Calculated properties

isotropic Eliashberg theory in r2SCAN run on tetragonal intermetallic HfW₇ [P4/mmm] finished: Tc (isotropic Migdal–Eliashberg) = 0.0 K
isotropic Eliashberg theory in r2SCAN run on MoRu3 [P63/mmc] finished: Tc (isotropic Migdal–Eliashberg) = 7.8 K
isotropic Eliashberg theory in r2SCAN run on rhombohedral scandium titanium nitride ScTi₂N₂ [R3̄m], spin-orbit: if heavy finished: Tc (isotropic Migdal–Eliashberg) = 0.4 K
isotropic Eliashberg theory in r2SCAN run on CaSmAl4 [F-43m] finished: Tc (isotropic Migdal–Eliashberg) = 0.4 K
isotropic Eliashberg theory in r2SCAN run on Pt2CuAl [P4/mmm] finished: Tc (isotropic Migdal–Eliashberg) = 0.0 K
isotropic Eliashberg theory in r2SCAN run on 211 MAX phase V₂AlC finished: Tc (isotropic Migdal–Eliashberg) = 0.2 K
isotropic Eliashberg theory in PBEsol run on Y2SCl2 [R-3m] finished: Tc (isotropic Migdal–Eliashberg) = 1.3 K
isotropic Eliashberg theory in r2SCAN run on hexagonal intermetallic SrPd₂Zn₃ [P6/mmm] finished: Tc (isotropic Migdal–Eliashberg) = 0.2 K
isotropic Eliashberg theory in r2SCAN run on rocksalt NbC [Fm3̄m] finished: Tc (isotropic Migdal–Eliashberg) = 16.3 K; vs experiment: superconducting temperature 10 K (half of normal resistance lost)
isotropic Eliashberg theory in PBEsol run on rock-salt ScSe [Fm-3m] finished: Tc (isotropic Migdal–Eliashberg) = 7.2 K
isotropic Eliashberg theory in r2SCAN run on Ti2NbO [Cmmm] finished: Tc (isotropic Migdal–Eliashberg) = 0.0 K
isotropic Eliashberg theory in r2SCAN run on La2Ni5B4 [C2/m] finished: Tc (isotropic Migdal–Eliashberg) = 0.2 K
isotropic Eliashberg theory in r2SCAN run on monoclinic praseodymium erbium selenide Pr₂Er₃Se₆ [C2/m] finished: Tc (isotropic Migdal–Eliashberg) = 0.3 K
isotropic Eliashberg theory in r2SCAN run on rhombohedral scandium nitride Sc₅N₄ [R3̄m] finished: Tc (isotropic Migdal–Eliashberg) = 0.0 K
isotropic Eliashberg theory in r2SCAN run on tetragonal lanthanum ruthenium silicide LaRuSi₃ [I4mm] finished: Tc (isotropic Migdal–Eliashberg) = 1.1 K
isotropic Eliashberg theory in r2SCAN run on hexagonal scandium palladium aluminum silicide Sc₃PdAl₃Si₂ [P6̄2m] finished: Tc (isotropic Migdal–Eliashberg) = 0.5 K
isotropic Eliashberg theory in r2SCAN run on orthorhombic intermetallic BaMgZn₂ [Pnma] finished: Tc (isotropic Migdal–Eliashberg) = 0.8 K
isotropic Eliashberg theory in PBEsol run on trigonal potassium barium niobium oxide KBa₂Nb₃O₉ [P3̄m1] finished: Tc (isotropic Migdal–Eliashberg) = 0.0 K
isotropic Eliashberg theory in r2SCAN run on NaBa3O2 [P21/m] (remark: relaxed again into space group Cmcm) finished: Tc (isotropic Migdal–Eliashberg) = 0.0 K
isotropic Eliashberg theory in r2SCAN run on Ti4TaC4 [I4/m] finished: Tc (isotropic Migdal–Eliashberg) = 1.5 K
isotropic Eliashberg theory in r2SCAN run on HgIn4Te3 [P2/c] finished: Tc (isotropic Migdal–Eliashberg) = 2.1 K
isotropic Eliashberg theory in r2SCAN run on monoclinic hafnium zirconium nitride HfZr₅N₅ [C2/m] finished: Tc (isotropic Migdal–Eliashberg) = 4.6 K
isotropic Eliashberg theory in r2SCAN run on monoclinic cesium rubidium sulfide Cs₆RbS [C2/c] finished: Tc (isotropic Migdal–Eliashberg) = 0.0 K
isotropic Eliashberg theory in r2SCAN run on orthorhombic intermetallic LaRhGa₄ [Pmma], spin-orbit: if heavy finished: Tc (isotropic Migdal–Eliashberg) = 0.3 K